When InAl$_{2}$GaO$_{6}$ (R3) ([1$\bar{1}$00]–[0001] shear strain: +0.75%) is calculated with HSE06@PBE, the theoretical VBM–CBM gap is 4.93 eV.

We ran PET-OMat-S (machine-learned potential) on ordered Mg$_{0.5}$Cd$_{0.5}$S (P3m1) (uniaxial strain ∥ [1$\bar{1}$00]: -1%) and found that its atomic volume is 24.5 Å³ per atom.

We ran DFT (PBE) on WHfO$_{4}$ (P4/mmm) (+3% (110) biaxial strain, out-of-plane dimension fixed) and found that its electronic DOS in a window of about ±0.2 eV centered on the Fermi energy is 0.927 states/eV per atom, its ΔE vs. the undeformed cell is 36.99 meV per atom and its direction-averaged in-plane stress σ$_{ip}$ (positive for tension) is 16.93 GPa.

We ran WC on SnTi (P6$_{3}$mc) and found that its electronic DOS in a window of about ±0.2 eV centered on the Fermi energy is 1.010 states/eV per atom, its spin polarization around the Fermi energy is 3.34 % and its largest single-site spin moment (m$_{max}$) is 1.223 μB.

We ran MS2 on Pd2GaSb (Pmn21) (remark: doubtful: it includes the strain energy of another functional's geometry) and found that its formation enthalpy is -0.58 eV atom⁻¹.

We ran DFT (PBEsol) on an ultrathin sheet of Ge$_{2}$P$_{2}$Te (+1.2% in-plane biaxial strain) and found that its ΔE vs. the undeformed cell is 3.169 meV per atom and its mean in-plane 2D stress (positive = tensile) is 1.925 N/m.

We ran PET-OMat-S (machine-learned potential) on C15 ScAl2 (Fd-3m) (at 6 GPa) and found that its atomic volume is 17.1 Å³ per atom.

We ran GW (G0W0 from PBE) on trigonal Ge$_{2}$Sb$_{2}$Te$_{5}$ and found that its theoretical VBM–CBM gap is 0.50 eV. Experiment gives Ge2Sb2Te5 (P-3m1) an optical gap of 0.5 eV (hexagonal).

We ran DFT (PBEsol) on Sn$_{4}$Cu$_{2}$NiPd (P$\bar{3}$m1) and found that its ρ$_{calc}$ is 8.738 g/cm³, its mean nearest-neighbour distance is 2.587 Å, its length of lattice vector a is 4.037 Å, its cell length c is 10.32 Å and its Cu-site bond length averaged over the 8 nearest neighbours is 2.651 Å.

We ran DFT (PBEsol) on Na2TaNbO6 (Fm-3m) (remark: doubtful) and found that its hole eff. mass (directional harmonic avg.) is 1.616 m_0.

When B19 TiPd (Pmma) is calculated with DFT (PBE), the electronic DOS in a window of about ±0.2 eV centered on the Fermi energy is 1.224 states/eV per atom and the avg. Fermi velocity v$_{F}$ is 2.819 10⁵ m/s.

When Ni$_{3}$Pt$_{3}$Fe$_{2}$ (P4mm) is calculated with DFT (PBE), the electronic DOS in a window of about ±0.2 eV centered on the Fermi energy is 0.838 states/eV per atom, the spin polarization around the Fermi energy is -53.73 % and the largest single-site spin moment (m$_{max}$) is 3.145 μB.